DFT results

La2ScZn3Ga4 in P-4m2 | r2SCAN | permittivity at 633 nm (ε1): -4.4 | permittivity at 633 nm (ε2): 26
Ba2RuPtGa6 in No. 166 | r2SCAN | states at the Fermi level per eV per atom of its element (Ba 5d): 0.24 | states at the Fermi level per eV per atom of its element (Ru 4d): 1.02 | states at the Fermi level per eV per atom of its element (Pt 5d): 0.17 | states at the Fermi level per eV per atom of its element (Ga 4s): 0.027 | states at the Fermi level per eV per atom of its element (Ga 4p): 0.28
Ti2Co2Ir2ZnIn in No. 115 | r2SCAN | permittivity at 633 nm (ε1): 19 | permittivity at 633 nm (ε2): 21
FrNa2NbO4 in No. 121 | r2SCAN | electron mass (in the ab plane): 0.54 m_e | electron mass (along c): 0.62 m_e
SrCa2Sb2 in P-3m1 | r2SCAN+rVV10 | distance to the next valence band: 0.37 eV
La2CuZn16 in No. 160 | r2SCAN | permittivity at 633 nm (ε1): -4.4 | permittivity at 633 nm (ε2): 31
CuMnO3 in No. 2 | r2SCAN+U | volume: 10 Å³/atom
VTeF2 in No. 13 | HSE06 | calculated band gap: 0.0 eV
La4CuMn3O12 in P-1 | r2SCAN+U | nearest neighbours (Mn–O): 1.89 Å | nearest neighbours (Cu–O): 1.99 Å | nearest neighbours (La–O): 2.40 Å
MgNbFe4 in No. 216 | r2SCAN | interband ε2 (0.5 eV): 62 | interband ε2 (0.75 eV): 74 | interband ε2 (1 eV): 45 | interband ε2 (1.25 eV): 36 | interband ε2 (1.5 eV): 38 | interband ε2 (2 eV): 26
LuPtIn in P-62m | r2SCAN | shear modulus: 40.0 GPa | Young's modulus: 108 GPa | Poisson ratio: 0.35 | density: 12.9 g/cm³ | hydrostatic bulk modulus: 116 GPa | universal anisotropy index: 0.60
Hf2InN in No. 160 | r2SCAN | resistivity times mean free path along worst axis: 23.1 ×10⁻¹⁶ Ω m²